Simulation summary

Calculations on AlO6Sn2Ta (P4/mmm, No. 123) with revPBE yield a calculated Eg (direct) of 1.312 eV. Calculations on HfO6Sr2Zr (I4/m, No. 87) ((001) plane strained biaxially by +1.6%, remaining dimensions unchanged) with LDA yield a direction-averaged hole mass mh (harmonic mean) of 2.109 m_e, a strain energy of 7.776 meV/atom and an average in-plane stress (tensile positive) of 5.633 GPa. With PBE, we obtain for AlB3N4 (P-43m, No. 215) a volume per atom of 7.1 Å^3/atom. Calculations on CoCuMnPb (F-43m, No. 216) with PBE yield a length of lattice vector a of 6.227 Å, a crystal density of 10.58 g/cm3 and an average nearest-neighbour interatomic distance of 2.697 Å. With PBEsol, we obtain for GeSnO4 (Pmmm) a crystal density of 6.485 g/cm3, an average nearest-neighbour interatomic distance of 1.953 Å, a length of lattice vector a of 3.060 Å, a b of 6.512 Å, a unit-cell parameter c of 6.560 Å and a mean distance d_avg of the 6 nearest atoms from the Sn site of 2.027 Å. Calculations on half-Heusler PtSbY ((001) plane strained biaxially by +2%, remaining dimensions unchanged) with PET-OMat-S (machine-learned potential) yield a softest optical mode frequency at q = 0 (negative if unstable) of 108.9 cm^-1. With PBEsol, we obtain for InO4Sb3Se2 (Amm2, No. 38) (at 8 gigapascals) a DOS within ~0.2 eV of EF of 0.077 states/eV per atom. With PBE, we obtain for CoCu (P-6m2, No. 187) (+0.8% equibiaxial strain in (10-10)) a DOS within ~0.2 eV of EF of 0.973 states/eV per atom, a mean Fermi speed of 3.304 10⁵ m/s, a spin polarization ratio near the Fermi energy of -65.53 %, a largest local spin magnetic moment μ_spin of 1.621 μ_B, a strain energy of 1.146 meV/atom and an average in-plane stress (tensile positive) of 2.196 GPa.